Simulation summary

Formula  Symmetry  Theory  Remark  Energy of mixing from Ba3Sc4O9 and Pb3Sc4O9 in the R-3m structure [meV/atom]
Ba2PbSc4O9  R-3m  LDA  doubtful: it includes the strain energy of another functional's geometry  25.00